First-principles data

PBE0-D3(BJ)/SMD//B3LYP-D4 with no outer waters gives the aqueous conversion of [Ce(P2O7)(H2O)6]⁻ (square antiprismatic, doublet, ligand bound by 2 phosphoryl O) to [Ce(P2O7)(H2O)5]⁻ (capped octahedral, doublet, ligand bound by 2 phosphoryl O) (balanced by liquid water; ligand, in any protonation state: pyrophosphate) (remark: not checked against measurements) a standard free energy change ΔG° at 25 °C of -1.8 kJ/mol.
ωB97M-V/SMD//B3LYP-D4 with no outer waters predicts that the aqueous conversion of [VO(C2H6O7P2)(H2O)3] (distorted octahedral, doublet, ligand bound by 2 phosphoryl O, protonated at alcohol O and phosphoryl O ×2) to [VO(C2H6O7P2)(H2O)2] (octahedral, doublet, ligand bound by 1 alcohol OH and 2 phosphoryl O, protonated at coordinated alcohol O and phosphoryl O ×2) (balanced by liquid water; ligand, in any protonation state: 1-hydroxyethane-1,1-diphosphonate) (remark: not checked against measurements) has a standard free energy change ΔG° at 25 °C of -0.9 kJ/mol.
PBE0-D3(BJ)/SMD//B3LYP-D4 with no outer waters predicts that the aqueous conversion of [Cd(C2H5O7P2)(H2O)4]⁻ (octahedral, singlet, ligand bound by 2 phosphoryl O, protonated at alcohol O and phosphoryl O) to [Cd(C2H5O7P2)(H2O)3]⁻ (trigonal bipyramidal, singlet, ligand bound by 2 phosphoryl O, protonated at alcohol O and phosphoryl O) (balanced by liquid water; ligand, in any protonation state: 1-hydroxyethane-1,1-diphosphonate) (remark: not checked against measurements) has a standard free energy change ΔG° at 25 °C of 8.5 kJ/mol.
ωB97M-V/SMD//B3LYP-D4 with no outer waters gives the aqueous conversion of [Ag(NO3)2(H2O)2]⁻ (roughly seesaw, singlet, ligand bound by 2 O) to [Ag(NO3)2(H2O)]⁻ (seesaw, singlet, ligand bound by 3 O) (balanced by liquid water; ligand, in any protonation state: nitrate) (remark: not checked against measurements) a standard free energy change ΔG° at 25 °C of -10.8 kJ/mol.
r2SCAN-D4/SMD//B3LYP-D4 with no outer waters gives the aqueous conversion of [GaF3(OH)(H2O)]⁻ (trigonal bipyramidal, singlet) to [GaF3(OH)]⁻ (tetrahedral, singlet) (balanced with H2O(l)) (remark: not checked against measurements) a standard free energy change ΔG° at 25 °C of -9.6 kJ/mol.
r2SCAN-D4/SMD//B3LYP-D4 with no outer waters gives the aqueous conversion of [Co(C2H8N2)3]²⁺ (octahedral, quartet, ligand bound by 6 amine N) to [Co(C2H8N2)3]²⁺ (octahedral, doublet, ligand bound by 6 amine N) (ligand, in any protonation state: ethylenediamine) (remark: not checked against measurements) a standard free energy change ΔG° at 25 °C of 13.6 kJ/mol.
PBE0-D3(BJ)/SMD//B3LYP-D4 with no outer waters gives the aqueous conversion of [Ba(C6H5O2)(H2O)8]⁺ (capped square antiprismatic, singlet, ligand bound by 1 phenolic O, protonated at phenolic O) to [Ba(C6H5O2)(H2O)6]⁺ (pentagonal bipyramidal, singlet, ligand bound by 1 phenolic O, protonated at phenolic O) (balanced by liquid water; ligand, in any protonation state: catecholate) (remark: not checked against measurements) a standard free energy change ΔG° at 25 °C of -6.4 kJ/mol.
ωB97M-V/SMD//B3LYP-D4 with no outer waters predicts that the aqueous conversion of [Cd(C6H5O2)(H2O)4]⁺ (distorted octahedral, singlet, ligand bound by 1 phenolic O and 1 phenolic OH, protonated at coordinated phenolic O) to [Cd(C6H5O2)(H2O)3]⁺ (trigonal bipyramidal, singlet, ligand bound by 1 phenolic O and 1 phenolic OH, protonated at coordinated phenolic O) (balanced by liquid water; ligand, in any protonation state: catecholate) (remark: not checked against measurements) has a standard free energy change ΔG° at 25 °C of 8.8 kJ/mol.
r2SCAN-D4/SMD//B3LYP-D4 with no outer waters predicts that the aqueous conversion of [Ce(C6H4O2)2(H2O)4]⁻ (distorted dodecahedral, doublet, ligand bound by 4 phenolic O) to [Ce(C6H4O2)2(H2O)3]⁻ (capped trigonal prismatic, doublet, ligand bound by 4 phenolic O) (balanced by liquid water; ligand, in any protonation state: catecholate) (remark: not checked against measurements; Ce's f orbital was held fixed, which can move it by several kJ/mol) has a standard free energy change ΔG° at 25 °C of -5.2 kJ/mol.
PBE0-D3(BJ)/SMD//B3LYP-D4 with no outer waters gives the aqueous conversion of [VO2(C2H5NO2)2(H2O)]⁺ (trigonal bipyramidal, singlet, ligand bound by 2 carboxyl O, protonated at amine N ×2) to [VO(C2H5NO2)2(OH)2(H2O)]⁺ (octahedral, singlet, ligand bound by 2 carboxyl O, protonated at amine N ×2) (balanced by liquid water; ligand, in any protonation state: glycinate) (remark: not checked against measurements) a standard free energy change ΔG° at 25 °C of 10.0 kJ/mol.
LC-ωPBE-D3(BJ)/SMD//B3LYP-D4 with no outer waters predicts that the aqueous conversion of [Cu(C4H5NO4)(H2O)2] (square pyramidal, doublet, ligand bound by 1 amine N and 2 carboxyl O) to [Cu(C4H5NO4)(H2O)4] (octahedral, doublet, ligand bound by 1 amine N and 1 carboxyl O) (balanced by liquid water; ligand, in any protonation state: L-aspartate) (remark: not checked against measurements) has a standard free energy change ΔG° at 25 °C of 7.1 kJ/mol.
LC-ωPBE-D3(BJ)/SMD//B3LYP-D4 with no outer waters gives the aqueous conversion of [WO2(C2H3O2)2(OH)(H2O)]⁻ (distorted octahedral, singlet, ligand bound by 2 carboxyl O) to [WO2(C2H3O2)2(OH)]⁻ (octahedral, singlet, ligand bound by 3 carboxyl O) (balanced by liquid water; ligand, in any protonation state: acetate) (remark: not checked against measurements) a standard free energy change ΔG° at 25 °C of -15.3 kJ/mol.